Computed values

Compound, Space group, Method, c-axis resistivity scaling figure of merit (ρ_0λ) [10⁻¹⁶ Ω m²]
CuLaSn3, "I4mm, #107", PBEsol, 37.40
SnV, "P6/mmm, #191", r2SCAN, 44.96